Computed values

## ordered Hf0.5Zr0.5O2 in Pc, Y_{Hf}-Mg_{Hf} pair, an ordered alloy, in its lowest form at each charge
HSE06 hybrid DFT results
remark: not checked against measurements
change in defect formation energy at -1.5% volumetric strain under hydrostatic deformation, charge state -1, Fermi level at the VBM: 146 meV
change in defect formation energy at +1.5% volumetric strain under hydrostatic deformation, charge state -1, Fermi level at the VBM: -150 meV
E_form(ε_biax = -2%) − E_form(ε_biax = 0), (001) plane, q = -1, EF = EV: 52 meV
E_form(ε_biax = +2%) − E_form(ε_biax = 0), (001) plane, q = -1, EF = EV: -114 meV
formation energy relative to the unstrained crystal at -1% strain under [100] uniaxial stress, charge -1, Fermi energy at the valence band edge: -72 meV
formation energy relative to the unstrained crystal at +1% strain under [100] uniaxial stress, charge -1, Fermi energy at the valence band edge: 65 meV

## β-Ga2O3, Ga-site vanadium, in its lowest form at each charge
HSE06 hybrid DFT results
remark: the supercell may bias an open shell's anisotropy; not checked against measurements
change in defect formation energy at -1.5% volumetric strain under hydrostatic deformation, charge state +1, Fermi level at the VBM: -16 meV
change in defect formation energy at +1.5% volumetric strain under hydrostatic deformation, charge state +1, Fermi level at the VBM: 16 meV
E_form(ε_biax = -2%) − E_form(ε_biax = 0), (001) plane, q = +1, EF = EV: -48 meV
E_form(ε_biax = +2%) − E_form(ε_biax = 0), (001) plane, q = +1, EF = EV: 140 meV
formation energy relative to the unstrained crystal at -1% strain under [100] uniaxial stress, charge +1, Fermi energy at the valence band edge: -21 meV
formation energy relative to the unstrained crystal at +1% strain under [100] uniaxial stress, charge +1, Fermi energy at the valence band edge: 23 meV